Calculated properties

formula & symmetry & theory & remark & ΔHf [eV/atom] & measured \\
\hline
CrVO3 & R3c, No. 161 & PBEsol & - & -2.15 & - \\
Ge2In2O5 & P-3m1, No. 164 & PBE & doubtful: it includes the strain energy of another functional's geometry & -1.04 & - \\
Re2Mo2S7Se & P3m1 & PBE+D3(BJ) & - & -0.66 & - \\
FeIrCdPb & P4mm, No. 99 & PBEsol & - & 0.50 & - \\
Ge3Si5C4 & Pm & MACE-MPA-0 (machine-learned potential) & doubtful: it relaxed to a cell whose proportions differ from the given one's by over 8% & 0.45 & - \\
Sr2Fe3Au6 & R-3c, No. 167 & PBE & - & -0.33 & - \\
In2AsSb & P3m1, No. 156 & r²SCAN+D4 & - & -0.26 & - \\
AlBNP & P3m1 & PET-OMat-S (machine-learned potential) & - & -0.77 & - \\
Y2Mg3Zn5 & Amm2, No. 38 & PBEsol & - & -0.13 & - \\
Zn6SSe2Te3 & P3m1, No. 156 & PBEsol & - & -0.52 & - \\
thallium monoselenide & Pm-3m, No. 221 & PET-OMat-S (machine-learned potential) & - & -0.08 & TlSe (I4/mcm): formation enthalpy = -14.57 kcal/mol, or -0.3159 eV/atom (298 K) \\
Zn2Sn2C3 & R3m, No. 160 & revTPSS & doubtful: it includes the strain energy of another functional's geometry & 0.79 & - \\
Ba3Y2O5F2 & I4/mmm, No. 139 & SevenNet-0 (machine-learned potential) & - & -3.30 & - \\
Gd2AgGa2Al5 & P4mm, No. 99 & PBE+U & - & -0.31 & - \\
Cd2SbCl & R3m, No. 160 & PET-OMat-S (machine-learned potential) & - & -0.39 & - \\
tantalum disilicide & Fddd, No. 70 & MACE-MPA-0 (machine-learned potential) & - & -0.47 & TaSi2 (hexagonal, P6222): formation enthalpy = -28.5 kcal/mol (298 K) \\